amorphous InGaZnO4 of low density (5.24 g/cm³), O atom (bonded to 2 In and 1 Ga at 1.86 to 2.19 Å), defect-free, quenched sample 8 by r²SCAN (remark: such values missed their lab check; a learned potential made the glass) → nuclear quadrupole coupling constant C_Q of ¹⁷O 4.06 MHz, EFG asymmetry parameter η 0.74